Calculated properties

CH3I adsorbed on Si-terminated HfSi(210) (axes b < c < a) was studied in detailed balance with unit sticking on optB88-vdW//rev-vdW-DF2 (remark: the same calculation in rev-vdW-DF2 missed its lab check on binding energies), where its log10(k_des/s⁻¹) at 200 °C equals 5.0, its log10(k_des/s⁻¹) at 300 °C equals 6.7 and its log10(k_des/s⁻¹) at 400 °C equals 7.9. AlH2(Me-amd) adsorbed on Al/Cu-terminated θ-CuAl2(101) (Me-amd: N,N'-dimethylacetamidinate) was studied in detailed balance with unit sticking on r2SCAN+rVV10//rev-vdW-DF2 (remark: the same calculation in rev-vdW-DF2 missed its lab check on binding energies), where its log10(k_des/s⁻¹) at 200 °C equals 0.6, its log10(k_des/s⁻¹) at 300 °C equals 3.9 and its log10(k_des/s⁻¹) at 400 °C equals 6.2. HMe-amd adsorbed on Ni/Si-terminated NiSi(010) (axes b < a < c) (HMe-amd: N,N'-dimethylacetamidine) was studied in detailed balance with unit sticking on r2SCAN+rVV10//rev-vdW-DF2 (remark: the same calculation in rev-vdW-DF2 missed its lab check on binding energies), where its log10(k_des/s⁻¹) at 200 °C equals -8.2, its log10(k_des/s⁻¹) at 300 °C equals -3.3 and its log10(k_des/s⁻¹) at 400 °C equals 0.1. Within detailed balance with unit sticking on r2SCAN+rVV10//rev-vdW-DF2, MoO2Br2 adsorbed on Si-terminated Mo5Si3(110) (remark: the same calculation in rev-vdW-DF2 missed its lab check on binding energies) is found to have a log10(k_des/s⁻¹) at 200 °C of -15.6, a log10(k_des/s⁻¹) at 300 °C of -9.6 and a log10(k_des/s⁻¹) at 400 °C of -5.4. CH₃C(CH₃)C(CH₃)CH₃ on Al/Ru-terminated RuAl(110) was studied in detailed balance with unit sticking on optB88-vdW//rev-vdW-DF2 (remark: the same calculation in rev-vdW-DF2 missed its lab check on binding energies), where its log10(k_des/s⁻¹) at 200 °C equals 6.8, its log10(k_des/s⁻¹) at 300 °C equals 8.9 and its log10(k_des/s⁻¹) at 400 °C equals 10.4. Within detailed balance with unit sticking on r2SCAN+rVV10//rev-vdW-DF2, CF₂O* on Rh(100) (remark: the same calculation in rev-vdW-DF2 missed its lab check on binding energies; some starts fell apart, so it may be short-lived) is found to have a log10(k_des/s⁻¹) at 200 °C of 5.8, a log10(k_des/s⁻¹) at 300 °C of 7.7 and a log10(k_des/s⁻¹) at 400 °C of 9.1. Within detailed balance with unit sticking on optB88-vdW//rev-vdW-DF2, H₂ on the Al/Cu-terminated η2-CuAl(001) surface, with a the longest and b the shortest cell axis (remark: the same calculation in rev-vdW-DF2 missed its lab check on binding energies) is found to have a log10(k_des/s⁻¹) at 200 °C of 11.9, a log10(k_des/s⁻¹) at 300 °C of 11.9 and a log10(k_des/s⁻¹) at 400 °C of 11.8. the N,N'-dimethylacetamidinate complex Al(Me-amd)I2 adsorbed on the Al-terminated (10-11) surface of Ni₂Al₃ (Me-amd: N,N'-dimethylacetamidinate) was studied in detailed balance with unit sticking on rev-vdW-DF2 (remark: this method missed its lab check on binding energies; an adsorbate has partly split; some starts fell apart, so it may be short-lived), where its log10(k_des/s⁻¹) at 200 °C equals -7.9, its log10(k_des/s⁻¹) at 300 °C equals -2.8 and its log10(k_des/s⁻¹) at 400 °C equals 0.7.